Calculated properties

With PBE+D3(BJ), we obtain for AlB$_3$N$_4$ in Imm2 (under 4 GPa pressure) a volume of 9.0 Å³ per atom.